Substitutional S on the Se site (SSe) (next to 1 Se) in LaSe2 (space group P2_1/c, monoclinic) (1 out of 16) was studied in AM05 (remark: doubtful: it includes the strain energy of another functional's geometry), where its ΔE_sub equals 0.07 eV.

A neutral B antisite on the Ni site (BNi) (12-fold site) in Ni6BSi2 (space group P31m, trigonal) (27-atom cell, chemical potentials of the pure elements) was studied in r²SCAN, where its defect formation energy equals 1.55 eV.